HSE06 on r2SCAN geometries run on amorphous oxide of Ga and Zn in the atomic ratio 2:1, Ga atom (bonded to 4 O; 3.15 Å from the defect) at an O vacancy (charge 0; the missing O was bonded to 2 Ga and 1 Zn; nearest metals Ga at 1.4 Å, Ga at 1.7 Å, Zn at 2.3 Å, Ga at 3.1 Å and Ga at 3.1 Å) (remark: such values missed their lab check; a learned potential made the glass) finished: quadrupole coupling C_Q of ⁷¹Ga = 13.4 MHz
HSE06 run on ZnGaInO₄ (P2/m), magnesium–tungsten complex (MgZn–WIn), Ga and Zn ordered in rows, charge +2, spin 1/2, on the In site with 6 O at a mean 2.19 Å, about C1 symmetry, nucleus: O with 1 W at 2.01 Å, 1 Zn at 2.06 Å and 2 In at 2.22 to 2.24 Å, 2.01 Å from the atom with the most spin, the lower in isotropic coupling's size of 2 such (remark: sensitive to the k-mesh) finished: principal ¹⁷O hyperfine value (smallest in size) = 1.53 MHz, principal ¹⁷O hyperfine value (middle in size) = 2.00 MHz, principal ¹⁷O hyperfine value (largest in size) = -13.7 MHz, core-polarization part of the isotropic ¹⁷O hyperfine coupling = 2.11 MHz
HISS run on w-AlN, germanium–vacancy complex (GeAl–VN), net spin moment: 1 μB for charge +1, 0 μB for charge 0 (remark: such values missed their lab check) finished: vertical emission energy if radiative (electron capture at charge +1) = 1.76 eV, vertical photoionization energy (electron release from charge 0) = 3.50 eV, vertical emission energy if radiative (hole capture at charge 0) = 3.12 eV, vertical photoionization energy (hole release from charge +1) = 4.86 eV
r2SCAN ΔSCF on r2SCAN+rVV10 geometries run on bare m-ZrO₂(1̄11) surface, C atom (in CH3S; bonded to 3 H and S) of reacted MeSH (split into CH3S (on Zr) and H (on O)), surface coverage 0.75 nm⁻² (remark: its lab check passed, but had no case like this; other products may be lower) finished: core-level C 1s binding energy (from the vacuum level of the adsorbate-free surface, calibrated to one measured line) = 290.07 eV
ωB97M-V//ωB97X-D3(BJ) run on product complex of the vapor-phase ligand redistribution MoF₅ + SiH₂Cl₂ → MoHF₄ + SiHCl₂F, doublet state (remark: not checked against measurements) finished: enthalpy at 298 K relative to the separated reactants = -81.8 kJ/mol
r2SCAN on r2SCAN+rVV10 geometries run on aminated (001) surface of monoclinic HfO₂ with 3.8 bridging NH₂ and 3.8 bridging OH groups per nm², surface N atom (bonded to 2 H, and to C of the adsorbate; 2.0 Å above the adsorbate-free surface's top heavy atom) beside reacted CO2 (turned into CH2NO2 (with NH2 from the slab, on Hf)), surface coverage 0.95 nm⁻² (remark: the surface is metastable, as it has a lower form; other products may be lower) finished: Bader charge of N (ground state) = -1.34 e, Bader charge of N (with the core hole, counting its charge) = -1.26 e
RPBE//r2SCAN+rVV10 run on β-Si₃N₄(0001) terminated with 6.0 NH₂/nm² and 6.0 NH/nm², etch step (*N)2(*NH)SiF + HF(g) + H2O(g) → (*N)(*NH)SiF2 + *NH + H2O(g) (HF breaking the Si-N back bond (to *N), with H2O as the proton's relay), 1.50 nm² surface cell (remark: r2SCAN+rVV10 missed its lab check on barriers; a barrierless path may exist; a higher saddle may lie on the way; the saddle covers only a later part of the step; the saddle covers only part of the step) finished: reverse barrier (from the adsorbed products) = 0.09 eV
HSE06 on r2SCAN geometries run on amorphous oxide of In and Ga in the atomic ratio 1:2, In atom (bonded to 6 O; to 5 O without the defect; 3.65 Å from the defect) at an O vacancy holding one H (charge -1; as H on metal; the missing O was bonded to 1 In and 2 Ga; nearest metals Ga at 1.8 Å, In at 2.1 Å, Ga at 2.4 Å, In at 3.0 Å and Ga at 3.6 Å) (remark: such values missed their lab check, which had only other elements; a learned potential made the glass; it may ionize in a larger cell; metals trap two of the electrons, and in HSE06 such forms are almost never as stable as charge +1) finished: quadrupole coupling C_Q of ¹¹⁵In = 319 MHz
TASK on r2SCAN geometries run on P-doped β-Ga₂O₃ (C2/m, 8.33% of Ga sites substituted, 3.2×10²¹ cm⁻³), charge-neutral periodic doping, site bonded to 4 oxygen atoms, cell fixed to the undoped r2SCAN lattice, dopant site symmetry m, no spin-orbit interaction (remark: not checked against measurements; another form is close in energy, and other methods may prefer it) finished: dopant scattering potential for electrons (rms matrix element times cell volume, between states 0.87 Å⁻¹ apart and 1.74 eV from the band edge) = 100 eV Å³
PBE0-D3(BJ) on r2SCAN+rVV10 geometries run on a-Hf₂Si₂O₅N₂, reaction Si-N + HBr → Si-Br + H-N of one molecule with one Si-N bond, N bound to 3 Si is displaced from Si with 2 O and 2 N ligands, at a single representative 1.72 Å bond forming Si–N–Si angles of 109° and 128° (remark: a learned potential made the glass) finished: computed gap of the cell at Γ (before the molecule comes) = 4.96 eV
r²SCAN run on amorphous oxide of In and Zn in the atomic ratio 1:5, O atom (bonded to 2 In and 3 Zn; 2.96 Å from the defect) at interstitial H (charge -1; as H on metal; nearest metals In at 1.8 Å, Zn at 2.7 Å, In at 2.8 Å, Zn at 2.9 Å and Zn at 2.9 Å) (remark: not checked against measurements; a learned potential made the glass; usually not the lowest form at this charge; includes a lasting rearrangement of the glass; without the cell's charged background, about 0.2 eV higher per unit of positive charge; with the core hole its sign may differ) finished: initial-state O 1s binding-energy shift (relative to its element's mean in the defect-free film) = 0.16 eV, initial-state O 1s binding-energy shift (relative to the same atom without the defect) = -0.15 eV
PBE0-D3(BJ)//ωB97X-D3(BJ) run on the gas-phase dissociative ionization e⁻ + Ti(NMe2)3(SMe) → Ti(NMe2)2(SMe) + NMe2⁺ (rearranged) + 2 e⁻ (remark: not checked against measurements) finished: thermochemical threshold energy at 0 K = 9.17 eV
TASK run on an O vacancy near the interface of Al2O3 on In-terminated InP(001), 5.8 Å into the amorphous Al2O3 from interface 2, the lower cation-terminated (001) face of InP against Al2O3, at a site bonded to 3 Al (remark: one site in one model; a nearby site is lower; a lower state of another sort isn't counted; not converged with the cell's size; a lower structure may be missing; the same calculation in HSE06 missed its lab check) finished: effective correlation energy U (charge +1) = 0.59 eV
HSE06-D3//r2SCAN+rVV10 run on O2 adsorbed on fluorinated α-Al2O3(1-102), with 8.2 terminal F and 8.2 bridging F per nm², coverage 0.82 per nm², intact (remark: not checked against measurements; the surface is metastable, as it has a lower form) finished: adsorption energy (negative if bound) = -0.09 eV
LAK on r2SCAN geometries run on amorphous In-Ga-Zn oxide (In:Ga:Zn = 3:2:1), In atom (bonded to 5 O; 3.96 Å from the defect) at an O vacancy holding one H (charge -1; as H on metal; the missing O was bonded to 1 In, 1 Ga and 1 Zn; nearest metals Zn at 1.9 Å, Ga at 1.9 Å, In at 2.2 Å, Ga at 3.2 Å and In at 3.7 Å) (remark: such values missed their lab check, which had only other elements; a learned potential made the glass; metals trap two of the electrons, and in HSE06 such forms are almost never as stable as charge +1) finished: quadrupole coupling C_Q of ¹¹⁵In = -287 MHz
PBEsol run on alpha-cristobalite SiO₂ (101) surface carrying 4.9 × 10¹⁴ single silanols/cm², band of the rock of CH3 bonded to two Al (mixed with the Si-O stretch of OH bonded to Al and Si; the higher in wavenumber of 2 such; one mode per cell) at the reacting site after the step O-SiMe3* + Al2Me6 → O-Al2Me5* + SiMe4 (earlier: SiMe3(NMe2) binds at O-H and loses NMe2 as HNMe2), cell area 1.6 nm² (remark: not checked against measurements; the product may have lower forms) finished: infrared intensity (per cell, field normal to the surface) = 1.3 km/mol
r2SCAN+rVV10//rev-vdW-DF2 run on the reaction CHCHC* → CHC* + CH* on Al/Cu-terminated θ-CuAl2(101) (remark: not checked against measurements) finished: reaction energy (each species adsorbed separately) = 0.88 eV
PBEsol on HSE06 geometries run on cubic Y₂O₃ (Ia3̄), fluorine–hafnium complex (FO–HfY), charge -2, spin 1, on the Y site with 6 O at a mean 2.28 Å, about C1 symmetry, nucleus: Y with 6 O at 2.23 to 2.39 Å, 3.8 Å from the atom with the most spin finished: net spin on the atom (in its Voronoi cell) = 0.132 electrons
HSE06 at r2SCAN's lattice run on ZrSiO4 (I41/amd), P on Si's site next to a vacancy of Si, charge -3, Cs symmetry, local vibrational mode: the only one (remark: its lab check passed, but had no case like this; may lie within the host's longitudinal optical band) finished: harmonic wavenumber = 1148 cm-1
harmonic transition-state theory on r2SCAN+rVV10//rev-vdW-DF2 run on reaction Ru(cymene)(chd)* → Ru(cymene)* + chd* on Ru(10-15) precovered with 5.9 O per nm², 1.69 nm² cell, chd: 1,3-cyclohexadiene, cymene: p-cymene (remark: the same calculation in rev-vdW-DF2 missed its lab check on clean surfaces' barriers; the barrier may be far too high, as the path may not begin at the reactant's lowest pose; the layer rearranges into a higher form than its reference, and a lower one may exist; the search may have missed a lower arrangement of the layer; may be too fast, as any rise to the separated fragments isn't counted) finished: log10 of the reaction probability per collision from the gas (300 °C, if the layer doesn't block it) = 0.0
r2SCAN on HSE06 geometries run on cubic InP (F4̄3m), indium antisite on the phosphorus site (InP), charge +3, spin 1/2, about Cs symmetry, nucleus: P with 4 In at 2.49 to 2.57 Å, 4.51 Å from the atom with the most spin, mean of 2 alike (remark: this charge is never the stable one) finished: net spin on the atom (in its Voronoi cell) = 0.050 electrons
r2SCAN+rVV10 with HSE06 band edges run on galena (PbS) (Fm-3m), interstitial Cr (remark: a lower state may be missing; spin-orbit coupling matters here, and is left out; less sure for a partly filled d or f shell; a charge may not be stable; this method missed its lab check) finished: transition level above valence band (+3/+2) = 0.06 eV, transition level below conduction band (+3/+2) = 0.75 eV
PBEsol run on hydroxylated hexagonal La2O3(0001), with 10.0 OH per nm², band of the bend of OH bonded to two La (mixed with the bend of OH bonded to three La; the 3rd highest in wavenumber of 3 such; one mode per cell) at the reacting site before the step O-H* + MoO2Cl2 → O-MoO2Cl* + HCl, 1.2 nm² cell (remark: not checked against measurements; one of several forms of this termination) finished: infrared intensity (per cell, field normal to the surface) = 18 km/mol
r2SCAN+rVV10 run on atomic N adsorbed on GaN(0001), with H on three in four of the top Ga atoms, coverage 0.95 per nm² (remark: the slab has an unscreened polarization field; at best metastable, as a reacted form is lower in r2SCAN+rVV10; a bond of the surface opens) finished: deformation energy of the surface = 2.27 eV, interaction energy of the deformed adsorbate and surface = -3.70 eV, nonlocal dispersion term of the adsorption energy = -0.11 eV, zero-point energy change on adsorption = 0.11 eV, highest harmonic wavenumber of the adsorbate = 1049 cm-1